Computed values

| Crystal | Space group | System | Theory | Remark | Result |
|---|---|---|---|---|---|
| zinc-blende CdTe | F-43m | +4.5% shear strain between [001] and [110] | MACE-MPA-0+D3(BJ) (machine-learned potential) | - | ΔE vs. the undeformed cell 3.838 meV/atom; σ_shear 0.780 GPa |
| beta-arsenic(III) telluride | R-3m | (0001) in-plane biaxial strain of +2.25% | r2SCAN+D3(BJ) | - | ΔE vs. the undeformed cell 7.613 meV/atom; average in-plane stress (tensile positive) 1.876 GPa |
| CrCoS2Br2 | - | ultrathin sheet, uniaxial strain εxx = +2%, x ∥ shortest lattice vector | MACE-MPA-0 (machine-learned potential) | - | ΔE vs. the undeformed cell 2.720 meV/atom; σ2D (uniaxial, tensile positive) 1.657 N/m |
| InNiCoSb | Pmma | (100) in-plane biaxial strain of -1.5% | MACE-MPA-0 (machine-learned potential) | - | ΔE vs. the undeformed cell 3.569 meV/atom; average in-plane stress (tensile positive) -2.168 GPa |
| palmierite-type strontium orthovanadate | - | (10-10) in-plane biaxial strain of +2% | MACE-MPA-0 (machine-learned potential) | - | ΔE vs. the undeformed cell 4.881 meV/atom; average in-plane stress (tensile positive) 2.520 GPa |
| CrRaS2 | P4/nmm | (001) in-plane biaxial strain of +4.5% | LDA | - | ΔE vs. the undeformed cell 45.58 meV/atom; average in-plane stress (tensile positive) 6.283 GPa |
| Cu3SbS4 | P-43m | (110) in-plane biaxial strain of -1% | SevenNet-l3i5 (machine-learned potential) | - | ΔE vs. the undeformed cell 0.647 meV/atom; average in-plane stress (tensile positive) -0.508 GPa |
| Ag6SnSO8 | I41/amd | +1% biaxial strain in the (110) plane | r2SCAN | - | ΔE vs. the undeformed cell 0.527 meV/atom; average in-plane stress (tensile positive) 0.757 GPa |
| Ni2MgTe3 | P6322 | (0001) in-plane biaxial strain of +1.6% | PET-OMat-S (machine-learned potential) | - | ΔE vs. the undeformed cell 3.446 meV/atom; average in-plane stress (tensile positive) 1.639 GPa |
| Bi5SbS4Te5 | P3m1 | -1% biaxial strain in the (0001) plane | rev-vdW-DF2 | - | ΔE vs. the undeformed cell 1.472 meV/atom; average in-plane stress (tensile positive) -0.771 GPa |
| ordered PuSe0.25S0.75 | Pm-3m | (001) in-plane biaxial strain of +1.6% | SevenNet-l3i5 (machine-learned potential) | - | ΔE vs. the undeformed cell 5.925 meV/atom; average in-plane stress (tensile positive) 2.533 GPa |
| MoSiGe | P3212 | (11-20) in-plane biaxial strain of -1.5% | PET-MAD-S 1.6 (machine-learned potential) | - | ΔE vs. the undeformed cell 8.630 meV/atom; average in-plane stress (tensile positive) -6.681 GPa |
| Cu5Ti | F-43m | +1.5% uniaxial deformation along [110], cell otherwise fixed | PET-OMAD-S (machine-learned potential) | - | ΔE vs. the undeformed cell 2.133 meV/atom; uniaxial stress (+ tensile, − compressive) 3.596 GPa |
| Mg2Pb5Se2Te5 | R3m | (0001) in-plane biaxial strain of +0.5% | PBEsol | - | ΔE vs. the undeformed cell 0.305 meV/atom; average in-plane stress (tensile positive) 0.338 GPa |
| Pt6Sr2Si | C2/m | +3% uniaxial strain parallel to [100] | MACE-MPA-0 (machine-learned potential) | - | ΔE vs. the undeformed cell 6.551 meV/atom; uniaxial stress (+ tensile, − compressive) 3.608 GPa |
| Zn3Cd2S2Te3 | R3m | (0001) in-plane biaxial strain of +2% | PBEsol | - | ΔE vs. the undeformed cell 5.708 meV/atom; average in-plane stress (tensile positive) 1.798 GPa |
| Ta2NaKO6 | Amm2 | (001) in-plane biaxial strain of +1.5% | PBEsol | - | ΔE vs. the undeformed cell 6.412 meV/atom; average in-plane stress (tensile positive) 5.603 GPa |
| fergusonite LaNbO4 | C2/c | +0.75% shear strain between [100] and [010] | r2SCAN | - | ΔE vs. the undeformed cell 0.079 meV/atom; σ_shear 0.240 GPa |
| Bi2Sb4SeTe8 | Cm | (001) in-plane biaxial strain of +3.6% | MACE-MPA-0+D3(BJ) (machine-learned potential) | - | ΔE vs. the undeformed cell 12.03 meV/atom; average in-plane stress (tensile positive) 1.617 GPa |
| rock salt niobium(IV) carbide | Fm-3m | (110) in-plane biaxial strain of -1.6% | MEAM (force field) | - | ΔE vs. the undeformed cell 11.87 meV/atom; average in-plane stress (tensile positive) -10.17 GPa |
| MnCrHf2 | Fm-3m | -3% uniaxial deformation along [111], cell otherwise fixed | LDA | doubtful | ΔE vs. the undeformed cell 10.07 meV/atom; uniaxial stress (+ tensile, − compressive) -6.619 GPa |
| tetragonal indium(II) telluride | - | +0.8% uniaxial strain parallel to [001] | PBEsol | - | ΔE vs. the undeformed cell 0.312 meV/atom; uniaxial stress (+ tensile, − compressive) 0.427 GPa |
| triclinic CaGe2O5 | - | (001) in-plane biaxial strain of -2.25% | rigid-ion Morse (force field) | doubtful | ΔE vs. the undeformed cell 10.05 meV/atom; average in-plane stress (tensile positive) -6.311 GPa |
| Sb2Se2Te | R-3m | +1% uniaxial strain parallel to [0001] | r2SCAN+D4 | - | ΔE vs. the undeformed cell 0.203 meV/atom; uniaxial stress (+ tensile, − compressive) 0.259 GPa |